Computed values

amorphous Al2O3 with 7.2 OH per nm², reaction C4H7O2* + H2 → nPrCOOH + H* at a full inhibitor layer of butanoic acid (bound by nPrCOOH + OH* → C4H7O2* + H2O; 4.5 per nm²), 1.11 nm² cell by r2SCAN+rVV10 (remark: one patch of a glass that a learned potential made; the reference surface relaxed to a lower form; the slab has a lower form) -> length of the new H-Al bond in the product 1.70 Å